DFT results

Crystal  Symmetry  System  Theory  Remark  Distance from the Fe atom to its nearest neighbour, Te (charge -1) [Å]  Displacement of the Fe atom from the lattice site (charge -1) [Å]
BiSbTe3  P2/m  Fe on Bi's site, an ordered alloy  DD-RSH-CAM  this charge state isn't settled  2.89  0.13